Q: What does r2SCAN give for the (11-20) surface of MgYRh4Sb2 (R-3m) (6.7 Å film) (remark: doubtful: the cells may differ in a second way, such as a distortion that only some of them made, so their differences needn't come from the stated change)?
A: The workfunction is 4.2 eV.

Q: What does PBEsol give for the (11-20) surface of CdHgSSe (P3m1) (10.6 Å film)?
A: The surface energy per unit area is 0.2 J/m^2.

Task: estimate the HSE06+D3 result for a 2D sheet of dehydroxylated pyrophyllite (Al₂O₁₁Si₄) (2 layers thick).
Answer: nearest-neighbor distance averaged over all atoms 1.626 Å, out-of-plane distance between the outermost atoms 16.15 Å and mean spacing of neighbouring layers 9.368 Å

Q: What does HSEsol give for a neutral niobium-on-gallium antisite defect (NbGa) in GaNb₆Pd (Pm-3, cubic) (supercell of 32 atoms)?
A: The density of states within about 0.4 eV of the Fermi energy is 0.936 states/eV per atom.

Task: estimate the PBEsol+DMFT result for C₂Cr₃ (Cmcm, orthorhombic).
Answer: largest local d moment surviving at long times in the paramagnet 0.225 μ_B, max. d-shell μ_inst 1.919 μ_B and quasiparticle mass renormalisation 1.258

Task: estimate the r2SCAN result for Ru substituting for Pt (site 1 of 3) in La2Pt4CuSi3 (C222) (1 in 12).
Answer: density of states within about 0.4 eV of the Fermi energy 0.463 states/eV per atom

Task: estimate the r2SCAN result for a neutral bismuth-site vacancy (VBi) in Ag₂BiIn₃ (Fmm2, orthorhombic) (supercell of 36 atoms).
Answer: density of states within about 0.4 eV of the Fermi energy 0.390 states/eV per atom

Task: estimate the HSE06 result for the GdO₄Sr₂ (100) surface (Pbam, orthorhombic) (6.1 Å thick) (remark: doubtful: the cells may be in different spin or electronic states, so their differences needn't come from the stated change).
Answer: EA 4.8 eV

Q: What does LDA give for the FeTa (110) surface (Pm-3m, cubic) (6.4 Å thick)?
A: The surface energy per unit area is 2.6 J/m^2.

Q: What does PBEsol give for a platinum substitutional on ruthenium (PtRu) in CsCl-type RuSi (Pm-3m, cubic) (1 out of 16) (remark: doubtful)?
A: The density of states within about 0.4 eV of the Fermi energy is 0.343 states/eV per atom.

Q: What does HSE06 give for CoMnP₆ (C2/m, monoclinic)?
A: The density of states within about 0.4 eV of the Fermi energy is 0.058 states/eV per atom, the spin polarisation of the electronic states near the Fermi level is -79.36 % and the largest local spin magnetic moment μ_spin is 2.176 μ_B.

Q: What does r2SCAN+SOC give for the (010) surface of In4Sn5 (C2/m) (4.8 Å film)?
A: The density of states within about 0.2 eV of the Fermi energy is 0.404 states/eV per atom.